Computed values

* cubic O3Y2 (space group Ia-3), Ca_{Y}-Zr_{Y} complex, charge +1, spin 1/2, on the Y site with 6 O at a mean 2.28 Å and the Y site with 6 O at a mean 2.28 Å, about C1 symmetry, nucleus: Ca with 6 O at 2.34 to 2.50 Å, part of the defect, 2.5 Å from the atom with the most spin: r2SCAN on HSE06 geometries ⁴³Ca quadrupolar coupling constant C_Q -4.83 MHz, spin-up minus spin-down electron count in the atom's Voronoi cell -0.002 electrons
* alpha-Al2O3 (space group R-3c), Ca_{Al}-Ge_{Al} complex, charge +2, spin 1, about C1 symmetry, nucleus: Ca with 6 O at 2.07 to 2.35 Å, part of the defect, 4.13 Å from the atom with the most spin: HSE06 ⁴³Ca quadrupolar coupling constant C_Q 4.34 MHz, EFG asymmetry parameter η 0.78, spin-up minus spin-down electron count in the atom's Voronoi cell 0.029 electrons, net s-electron spin within the atom's projector augmented-wave sphere 0.008 electrons, net p-electron spin within the atom's projector augmented-wave sphere 0.010 electrons, d contribution to the site's PAW-sphere spin magnetisation 0.017 electrons
* beta-Ga2O3 (space group C2/m), Ca_{Ga}-Cl_{O} complex, charge +2, spin 1, on the Ga site with 4 O at a mean 1.84 Å and the O site with 3 Ga at a mean 1.91 Å, about C1 symmetry, nucleus: Ca with 6 O at 2.11 to 2.58 Å and 1 Cl at 2.60 Å, part of the defect, 2.18 Å from the atom with the most spin: PBEsol on HSE06 geometries ⁴³Ca quadrupolar coupling constant C_Q -3.87 MHz, spin-up minus spin-down electron count in the atom's Voronoi cell 0.014 electrons
* monoclinic HfO2 (space group P21/c), Ca_{Hf}-Nb_{Hf} complex, charge -2, spin 1/2, about C1 symmetry, nucleus: Ca with 7 O at 2.21 to 2.41 Å, part of the defect, 3.26 Å from the atom with the most spin: PBEsol on HSE06 geometries ⁴³Ca quadrupolar coupling constant C_Q -1.47 MHz, spin-up minus spin-down electron count in the atom's Voronoi cell 0.001 electrons
* wurtzite AlN (space group P63mc), Ca_{Al}-Zn_{Al} complex, charge +1, spin 3/2, about Cs symmetry, nucleus: Ca with 5 N at 2.19 to 2.74 Å, part of the defect, 2.22 Å from the atom with the most spin: DD-PBE0 on HSE06 geometries (remark: a state with opposed spins is lower; the ground state is unsure) ⁴³Ca quadrupolar coupling constant C_Q 3.54 MHz, spin-up minus spin-down electron count in the atom's Voronoi cell 0.126 electrons
* wurtzite GaN (space group P63mc), Be on Ga's site next to Ca on Ga's site, charge -1, spin 1/2, about C1 symmetry, nucleus: Ca with 4 N at 2.20 to 2.25 Å, part of the defect, 2.25 Å from the atom with the most spin: HSE06 ⁴³Ca quadrupolar coupling constant C_Q -2.47 MHz, EFG asymmetry parameter η 0.31, spin-up minus spin-down electron count in the atom's Voronoi cell 0.047 electrons, net s-electron spin within the atom's projector augmented-wave sphere 0.009 electrons, net p-electron spin within the atom's projector augmented-wave sphere 0.011 electrons, d contribution to the site's PAW-sphere spin magnetisation 0.029 electrons